Task: estimate the r²SCAN result for NiPd6Ag2 (Fmmm).
Answer: g(EF) 0.60 per eV per atom

Task: estimate the r²SCAN+rVV10 result for monoclinic As3Bi3La8 (C2, monoclinic).
Answer: g(EF) 0.80 per eV per atom

Task: estimate the r²SCAN result for CeMn4Al8 (I4/mmm).
Answer: g(EF) 0.47 per eV per atom

Q: What does r²SCAN+rVV10 give for trigonal As2HgKRbZn (P3m1, trigonal)?
A: The g(EF) is 0.022 per eV per atom.